Computed values

Crystal	Space group	System	Theory	Remark	Result
Ti vacancy in a stack of monoclinic HfO2(001) between Ti3AlC(001) electrodes	-	in the outermost electrode layer at interface 1, site coordinated by 4 Al, 1 C and 1 O, areal density 7.5×10¹³ cm⁻²	r2SCAN meta-GGA	one site in one model; includes another atom's leaving its site; another form of the defect shifts it differently; only its sign was checked against measurements	electron Schottky barrier shift (positive if the effective work function rises) 0.02 eV
Si(100)-(2×1) with coadsorbed NH₂ and H (one pair per dimer, all NH₂ along one edge of the dimer row)	-	band of the bend of SiH bonded to three Si (8 modes per cell), in-plane cell area of 1.2 nm²	r2SCAN+rVV10	-	ω_harm (lowest mode of the band) 602 1/cm; ω_harm (highest mode of the band) 627 1/cm
In cluster of 2 atoms on the hydroxylated α-Al₂O₃(0001) surface, with 15.3 bridging OH per nm²	-	lowest-lying isomer found, unreacted with the support	rev-vdW-DF2	the same calculation in r2SCAN+rVV10 missed its lab check	E_b = [n E_adatom/slab − E_cluster/slab − (n − 1) E_slab]/n 0.30 eV; dissociation energy for loss of one atom as an isolated adatom 0.61 eV; energy released per atom on forming the adsorbed cluster from free gas-phase atoms (positive if exothermic) 1.18 eV
gas-phase dissociative ionization e⁻ + GeMe2(NH2) → GeMe2⁺ + NH2 + 2 e⁻	-	-	r2SCAN-D4//ωB97X-D3(BJ)	not checked against measurements	0 K thermochemical limit for the reaction 10.31 eV
*CH₃C(O)NCH + *O → *CH₃C(O)NC + *OH on Ir(111)	-	-	RPBE//rev-vdW-DF2	-	activation energy E_a (reference: reactants adsorbed separately) 1.16 eV
transition state in the aqueous cleavage of the Ge-H bond of GeH2(GeH3)-H (a cluster model of germanium) by HF2⁻	-	3 further explicit waters, etchant at 1 mol/L, direct path with no adduct; at this point: Ge-F forms, Ge-H breaks and H transfer	B3LYP-D4/C-PCM	-	Ge(central)–H(leaving) bond length 1.944 Å; imaginary frequency (absolute value) 548 1/cm; germanium–fluorine separation along the forming bond 1.974 Å; angle between the forming bond and the leaving-group bond 176 degrees
unsupported (110) nanosheet comprising 6 cationic layers of t-ZrO₂ (P42/nmc)	-	indices referred to a 3.6 × 3.6 × 5.2 Å cell, in-plane lattice parameters optimized, as-cut areas used, clean surfaces	r2SCAN+rVV10	this method missed its lab check	deviation of the cation interplanar spacing d_1,2 from its bulk value (planes indexed from the surface, averaged over the two film surfaces) 3.3 %; deviation of the cation interplanar spacing d_2,3 from its bulk value (planes indexed from the surface, averaged over the two film surfaces) 1.7 %; deviation of the cation interplanar spacing d_3,4 from its bulk value (planes indexed from the surface, averaged over the two film surfaces) 1.2 %
sinoite (Si₂N₂O)	-	fluorine–vacancy defect pair (F_O–Va_N), charge +1, spin 1/2, about C1 symmetry, nucleus: Si with 1 O at 1.62 Å and 3 N at 1.71 to 1.72 Å, 2.92 Å from the atom with the most spin	HSE06 hybrid DFT	this charge is never the stable one; the isotropic part lacks core polarization	smallest-magnitude principal value of the ²⁹Si hyperfine tensor -17.9 MHz; ²⁹Si principal hyperfine coupling constant (intermediate in magnitude) -17.9 MHz; largest-magnitude principal value of the ²⁹Si hyperfine tensor -23.3 MHz
[Fe(C₆H₅O₇)(OH)(H₂O)₂]⁻(aq)	-	octahedral, sextet, ligand bound by 1 alcohol O and 2 carboxyl O, protonated at carboxyl O; ligand, in any protonation state: citrate	B3LYP-D4/C-PCM with no outer waters	-	maximum harmonic frequency ω_max 3825 1/cm
gas-phase reaction WCl5 + SiH(OSiH3)3 → W(Si(OSiH3)3)Cl4 + HCl	-	second reactant: a molecular model of a hydride; surface modeled: silica	ωB97M-V//ωB97X-D3(BJ)	another of the model's groups binds in the highest saddle, which may lie too low	Eckart tunnelling correction κ for the highest-energy TS at 100 °C 1; Eckart tunnelling correction κ for the highest-energy TS at 200 °C 1; Eckart tunnelling correction κ for the highest-energy TS at 300 °C 1; Eckart tunnelling correction κ for the highest-energy TS at 400 °C 1
amorphous SiO₂ film surface with an areal OH density of 4.1/nm²	-	(cyclopentadienyl)tris(dimethylamido)hafnium adsorbed on a full inhibitor layer of butylphosphonic acid (bound by BuPO3H2 + OH* → PC4H10O3* + H2O; 3.4 per nm²), less one molecule per cell,, 1.45 nm² supercell, gas pressure 10 Pa	transition-state theory on HSE06-D3(BJ)//r2SCAN+rVV10	not checked against measurements; one patch of a glass that a learned potential made; the slab has a lower form; with estimated vibrations	log10 of the equilibrium fractional coverage of the molecular (non-dissociated) precursor state at 250 °C, ignoring its reactions -5.6
amorphous Si₃N₄ surface with 4.3 NH₂ nm⁻² and 4.3 NH nm⁻²	-	reaction N-H* + HfCp(NMe2)3 → N-Hf(C5H5)(NMe2)2* + HNMe2 (HfCp(NMe2)3 = (cyclopentadienyl)tris(dimethylamido)hafnium) at a full inhibitor layer of benzotriazole (bound by benzotriazole + NH2* → C6H4N3* + NH3; 3.4 per nm²), less one molecule per cell,, A = 1.16 nm² per cell	optB88-vdW//r2SCAN+rVV10	not checked against measurements; its edge-sharing tetrahedra may be unusually reactive; one patch of a glass that a learned potential made; the slab has a lower form	TS energy relative to separated reactants 0.32 eV; E_a from the adsorbed state 1.56 eV; ΔE_TS, inhibited minus uninhibited surface, each at its best site 0.93 eV; final-state energy with products adsorbed, relative to reactants at infinite separation 0.24 eV; ΔE_rxn (separated reactants → separated products) 0.13 eV
uptake of one C₆H₆O₂ molecule by [MoO₂(C₆H₅O₂)(OH)(H₂O)](aq) to produce [MoO₂(C₆H₅O₂)₂](aq) with loss of 2 H₂O	-	ligand, in any protonation state: catecholate	ωB97M-V/SMD//B3LYP-D4 with 12 explicit outer waters	not checked against measurements, and ωB97M-V/SMD's mean absolute error on binding constants is 1.8 log units	log10(K_eq) at T = 25 °C -0.8; standard reaction Gibbs energy at 25 °C 4.4 kJ mol⁻¹
amorphous In-Ga-Zn oxide (In:Ga:Zn = 2:1:1)	-	In atom (bonded to 5 O at 2.04 to 2.36 Å), defect-free, quenched sample 4	r2SCAN with semicore states	such values missed their lab check, which had only other elements; a learned potential made the glass	¹¹⁵In quadrupole coupling C_Q (eQV_zz/h) -357 MHz
Si at the Σ11 (113)[1-10] symmetric tilt grain boundary in bcc Mo	-	1.01 solute atoms per nm²	r2SCAN meta-GGA	this method missed its lab check	energy change on moving the solute from its most stable bulk Mo site to the most stable segregation site (negative if bound) -1.39 eV
isolated neutral Cl–Ru atom pair	-	spin-polarized (unrestricted), lowest state found	scalar-relativistic LDA	unlike r2SCAN's	excess of α over β electrons at an interatomic distance of 1.3 Å 1; excess of α over β electrons at an interatomic distance of 1.4 Å 1
gallium dangling bond back-bonded to three nitrogen atoms near the interface of SiO₂ on polar Al₀.₂₅Ga₀.₇₅N faces	-	0.6 Å into the Al0.25Ga0.75N from interface 1, the metal face, (0001), of Al0.25Ga0.75N against SiO2, total charge 0, reaction: among the atoms of Ga• + HF, a step that breaks O-H and forms O-H	RPBE	one path at one site in one model; a more direct path may be much lower; more than one step, with one saddle converged; not checked against measurements	back-reaction barrier, E_b,rev 0.41 eV
reaction Zn(Me-amd)(C2H5)* → Zn(Me-amd)* + C2H5* on Ru(0001)	-	Me-amd: N,N'-dimethylacetamidinate	RPBE//rev-vdW-DF2	no saddle, as the path falls straight to the products; a reactant or product has no intact minimum	barrier along the proposed path, relative to the gas-phase reactant -0.27 eV
Al₅Mo	No. 167	off-center Cl on the Al site, Al site, Wyckoff 18e	r2SCAN meta-GGA	-	ΔV_rel, 192-site supercell 10.2 Å³; shortest defect–Al distance 2.23 Å; displacement of the Cl defect atom from its site center 0.83 Å
gas-phase dissociative ionization e⁻ + MoCp2Cl2 → MoCp2Cl + Cl⁺ + 2 e⁻	-	-	ωB97M-V//ωB97X-D3(BJ)	not checked against measurements	0 K thermochemical limit for the reaction 15.81 eV
4H-SiC	-	magnesium–vacancy defect pair (Mg_Si–Va_C), 4H polytype, charge -1, spin 1/2, on the hexagonal site of C and the quasi-cubic site of Si, about Cs symmetry, nucleus: Si with 3 C at 1.88 Å, with the most spin	HSE06 hybrid DFT	-	integrated spin magnetization in the atom's Voronoi volume 0.390 electrons; N_s↑ − N_s↓ in the atom's PAW sphere 0.040 electrons; l = 1 component of the spin population in the atom's PAW sphere 0.150 electrons; integrated d spin density inside the atomic PAW sphere 0.002 electrons
wurtzite ZnO with Cd on 25% of the cation sites	-	(0001) film at +2% biaxial strain, one quasi-random Zn36Cd12O48 cell	r2SCAN meta-GGA	not checked against measurements	c-axis longitudinal acoustic velocity with piezoelectric stiffening 5.45 km/s
reaction Co(CH2CHCH2)(CO)3(g) + Si2H6(g) → CoSi2(s) + 1/2 C2H4(g) + C2H2(g) + 3 CO(g) + 7/2 H2(g)	-	-	rev-vdW-DF2	this method missed its lab check, putting depositions too far uphill	ZPE-uncorrected reaction energy (electronic energies only) 2.98 eV; thermodynamic driving force as ΔG of reaction at 200 °C, each gas at 1 bar -1.11 eV; thermodynamic driving force as ΔG of reaction at 300 °C, each gas at 1 bar -1.86 eV; thermodynamic driving force as ΔG of reaction at 400 °C, each gas at 1 bar -2.61 eV
clean (100) surface of TiN	-	reaction [C2H5O]* + MoF6 → F* + [C2H5O]MoF5 at a full inhibitor layer of ethanol (bound by EtOH → C2H5O* + ½ H2; 6.7 per nm²), 1.78 nm² supercell, gas pressure 10 Pa	transition-state theory on optB88-vdW//r2SCAN+rVV10	not checked against measurements; each molecule is taken to wait as the bound ion; from a constrained structure, not a true saddle; with estimated vibrations	log10 of the probability of reaction per gas-surface collision at 400 °C -5.4
HfF4(100) with one added HfF4 unit	-	reaction HfCl4* → HfCl4(g) at the added Hf atom (originally bonded to 6 F), 1.52 nm² cell	RPBE//r2SCAN+rVV10	not checked against measurements; a state may be metastable	E_des of the etch product -0.63 eV
isolated neutral Co–In atom pair	-	spin-polarized (unrestricted), lowest state found	scalar-relativistic r2SCAN	-	excess of α over β electrons at an interatomic distance of 0.9 Å 2; excess of α over β electrons at an interatomic distance of 1 Å 2; excess of α over β electrons at an interatomic distance of 1.1 Å 2; excess of α over β electrons at an interatomic distance of 1.2 Å 0.00; excess of α over β electrons at an interatomic distance of 1.3 Å 0.00; excess of α over β electrons at an interatomic distance of 1.5 Å 2
InGaZnO₄ in a low-density amorphous state at 4.75 g/cm³	-	O atom (bonded to 2 In and 2 Zn at 1.99 to 2.20 Å), quenched structure 5, no defects	r2SCAN with semicore states	such values missed their lab check; a learned potential made the glass	¹⁷O NMR quadrupolar coupling parameter C_Q -2.58 MHz
PH₂_ads → PH_ads + H_ads on aluminum-terminated theta-phase CuAl₂(001)	-	-	RPBE//rev-vdW-DF2	-	energy barrier for the surface reaction from the adsorbed initial state 0.54 eV
isolated neutral Ba–W atom pair	-	pair energy minus the sum of the isolated-atom energies, lowest state found	scalar-relativistic MP2	not checked against measurements	two-body interaction energy at 0.4 Å separation 8696.7 eV; two-body interaction energy at 0.8 Å separation 810.2 eV; two-body interaction energy at 0.9 Å separation 501.3 eV; two-body interaction energy at 1 Å separation 318.0 eV; two-body interaction energy at 1.1 Å separation 204.4 eV
an isolated pair of neutral Ge and Mo atoms	-	lowest electronic state found, head-on collision, by centre-of-mass energy	scalar-relativistic PBE0	not checked against measurements	closest-approach distance at 1000 eV 0.616 Å; closest-approach distance at 3000 eV 0.4416 Å
reaction Rh(C2H4)2(Cp)* → Rh(cyclo[CCHCHCHCH])(C2H4)2* + H* on Rh(111) precovered with 5.1 H per nm²	-	in-plane cell area 1.57 nm²	rev-vdW-DF2	this method missed its lab check on clean surfaces' barriers	energy barrier for the surface reaction from the adsorbed initial state 0.58 eV; E_TS(covered) − E_TS(clean), both relative to the gas phase 0.05 eV
a free-standing (010) film of 6 cation layers cut from polar orthorhombic (Pca21) Hf0.5Zr0.5O2	-	polar axis c, Hf and Zr in alternate planes, at +1.5% biaxial strain, bare	r2SCAN+rVV10	not checked against measurements	xx component of the bulk stress tensor at equal strain (x along the 5.14 Å in-plane cell vector, positive for tension) 5.98 GPa; bulk in-plane stress normal to the 5.14 Å cell axis at the film's strain (negative if compressive) 5.53 GPa; magnitude of σ_xy in the identically strained bulk (x along the 5.14 Å cell edge, y in-plane) 0.01 GPa